r²SCAN run on polar o-HfO2 with 6.25% of the cations replaced by La and 1.56% of the O sites left vacant as compensation, 0 GPa, Hf30La2O63 quasirandom supercell, single configuration (remark: not checked against measurements) finished: Hill bulk modulus = 202 GPa, Hill shear modulus = 104 GPa
r²SCAN+rVV10 run on hydroxylated anatase TiO2(001) (4.7 terminal OH per nm²) with adsorbed W(CO)6, non-dissociative adsorption, θ = 0.78 nm⁻² (remark: the real surface's reconstruction is left out) finished: shortest hydrogen bond (O-H···O, from the surface's H to the acceptor) = 2.16 Å, largest change in W-C bond length on adsorption = 0.012 Å
PBEsol on HSE06 geometries run on Hf0.5Zr0.5O2/SiO2 gate stack on Si(001), mean line of the regular Si atoms inside the Si in a stack (remark: one small model of the interface; the frozen core made Si's shifts 12% too large in test molecules) finished: standard deviation over atoms of the initial-state Si 2p shift = 0.07 eV
ωB97M-V//ωB97X-D3(BJ) run on gaseous TiMe3⁺, cation of: trimethyltitanium finished: ground-state spin multiplicity = 1
PBEsol + Landauer transport run on Co at the Σ5 (210)[001] symmetric tilt grain boundary in fcc Rh, substituting for Rh, 6.19 solute atoms per nm² (remark: the same calculation in r2SCAN missed its lab check on pure metals' clean boundaries; what a magnetic solute adds depends strongly on the functional; may not be converged) finished: specific resistance of one spin channel alone (spin up) = 0.963 fΩ m², specific resistance of one spin channel alone (spin down) = 0.980 fΩ m²
r²SCAN run on amorphous InGaZnO4 quenched at 3 K/ps, O atom (bonded to 4 In; 3.82 Å from the defect) at interstitial H (charge +1; as a hydroxyl; nearest metals Ga at 2.3 Å, Ga at 2.6 Å, In at 2.8 Å, In at 3.1 Å and In at 3.1 Å) (remark: not checked against measurements; a learned potential made the glass; without the cell's charged background, about 0.2 eV higher per unit of positive charge; with the core hole its sign may differ) finished: initial-state O 1s binding-energy shift (relative to its element's mean in the defect-free film) = 0.12 eV, initial-state O 1s binding-energy shift (relative to the same atom without the defect) = 0.09 eV
GGA-PBEsol run on Ag (space group Fm-3m), under uniaxial tension along [110], all other stress components relaxed finished: true tensile stress (at 10% tensile strain) = 2.95 GPa
r²SCAN+rVV10//rev-vdW-DF2 run on RuH2(PF3)* → RuH2* + PF3* on Al-terminated RuAl(100) (remark: this method puts whole depositions too far uphill; an adsorbate has partly split) finished: reaction energy (each species adsorbed separately) = 0.71 eV
transition-state theory on r²SCAN+rVV10 run on amorphous MoO3 with 4.1 OH/nm² (model of the native oxide on Mo), reaction O-H* + Hf(NMe2)4 → O-Hf(NMe2)3* + HNMe2 (Hf(NMe2)4 = tetrakis(dimethylamido)hafnium) at a full inhibitor layer of (dimethylamino)trimethylsilane (bound by SiMe3(NMe2) + H* → SiC3H9* + C2H7N; 2.7 per nm²), lateral cell area 1.46 nm², under 10 Pa of gas (remark: not checked against measurements; a surface atom is drawn up, over an unknown barrier; may be too low, as electrons probably enter the slab's coarsely sampled conduction band; one patch of a glass that a learned potential made; with estimated vibrations) finished: Arrhenius activation energy of desorption of the gaseous product (250 °C) = 0.71 eV, log10 of the prefactor of desorption of the gaseous product in s⁻¹ (250 °C) = 18.8, log10 of the rate constant of desorption of the gaseous product in s⁻¹ (250 °C) = 11.9
HSE06 ΔSCF on r²SCAN+rVV10 geometries run on (0001) face of beta-Si3N4 bearing 6.0 NH2 and 6.0 NH species per square nanometre, surface N atom (bonded to 2 H and Si, and to Hf of the adsorbate; donating an H bond to N; 0.2 Å above the adsorbate-free surface's top heavy atom) beside the adsorbed product of the step N-Hf(NMe2)3* + N2H4 → N-Hf(NMe2)2(NHNH2)* + HNMe2 (earlier: Hf(NMe2)4 binds at N-H and loses NMe2 as HNMe2), θ = 0.67 nm⁻² (remark: its lab check passed, but had no case like this; the product may have lower forms) finished: core-level N 1s binding energy (from the vacuum level of the adsorbate-free surface, calibrated to one measured line) = 402.28 eV, core-level N 1s binding-energy shift (relative to the substrate's own line) = 1.84 eV
r²SCAN run on Fd-3m germanium host with arsenic impurities at 3.12% occupancy of the Ge site (1.4×10²¹ cm⁻³), non-SOC calculation, ordered array of neutral impurities, host at its undoped r2SCAN lattice constants, conduction band edge defined at L (remark: not checked against measurements) finished: shift of the valence band edge on doping (aligned at the host's cores) = -0.116 eV, spectral weight kept by the valence band edge = 98 %, share of the valence band edge on As = 2.7 %, shift of the conduction band edge on doping (aligned at the host's cores) = -0.143 eV, spectral weight kept by the conduction band edge = 98 %, share of the conduction band edge on As = 3.5 %
a collision-limit estimate on r²SCAN-D4//PBE0-D3(BJ) run on gas-phase reaction Y(iPrCp)3 → Y(iPrCp)2 + iPrCp (remark: not checked against measurements) finished: log10 of an upper bound on the high-pressure rate constant in s⁻¹ (200 °C) = -20.2, log10 of an upper bound on the high-pressure rate constant in s⁻¹ (300 °C) = -12.9, log10 of an upper bound on the high-pressure rate constant in s⁻¹ (400 °C) = -7.8